At the SevenNet-0 (machine-learned potential) level, SnGe3SeTe3 (Cm) (-2% biaxial strain in the (001) plane) shows an elastic strain energy of 5.223 meV atom⁻¹ and an average in-plane normal stress (+ tensile, − compressive) of -1.477 GPa.
According to SevenNet-l3i5+D3(BJ) (machine-learned potential), In₄TeSe₂S (P3m1) has a bulk elastic modulus of 29 GPa.
At the HSE06@PBE level, AlGa₅P₆ (Cm) shows a calculated smallest valence-to-conduction band gap at the same k-point of 2.237 eV.
At the GGA-PBE level, EuSrSeTe (R3m) shows a mean magnitude of the group velocity on the Fermi surface of 1.254 10⁵ m/s and a maximum atom-resolved spin moment of 6.614 Bohr magnetons.
At the WC level, InCsO₂ (P6₃/mmc) (at 16 GPa) shows a directionally averaged hole effective mass (harmonic mean) of 1.021 m₀.
At the GGA-PBE level, AgCuAl2 (P4mm) (+1.5% uniaxial strain along [100]) shows a DOS within ~0.2 eV of E_F of 0.364 states/eV per atom.
At the GGA-PBE level, Co₂SSb₂O (Pm) (+0.75% biaxial strain in the (010) plane) shows a longest S–X distance (X = first-shell neighbor) of 2.494 angstrom and a strain perpendicular to the (010) plane of -0.628 %.
According to GGA-PBEsol, beta-NbNO (+3% biaxial strain in the (001) plane, other dimensions held) has an elastic strain energy of 33.62 meV atom⁻¹ and an average in-plane normal stress (+ tensile, − compressive) of 16.10 GPa.